With HISS+SOC, we obtain for CuPd₂Sn in Fm3̄m an average volume per atom of 15.3 Å3/atom.

With PBEsol, we obtain for CoRhP in F4̄3m an average volume per atom of 12.5 Å3/atom.

With PET-MAD-S 1.6 (machine-learned potential), we obtain for RbKAu2SeS in Amm2 (-1% biaxial strain in the (001) plane) an average volume per atom of 30.2 Å3/atom.

Calculations on TlNaI₂ in R3m with r2SCAN+SOC yield an average volume per atom of 39.2 Å3/atom.

Calculations on ordered Cd₀.₅Hg₀.₅PbS₀.₅Te₁.₅ in Pm with r2SCAN yield an average volume per atom of 37.1 Å3/atom.

With r2SCAN, we obtain for Ga5AlAs6 in P31m an average volume per atom of 22.8 Å3/atom.

With r2SCAN, we obtain for TiCu₄Te₄ in I4̄2m (at 8 GPa) an average volume per atom of 21.4 Å3/atom.

With PBEsol, we obtain for ZnTi₃C in P6₃/mmc an average volume per atom of 13.7 Å3/atom.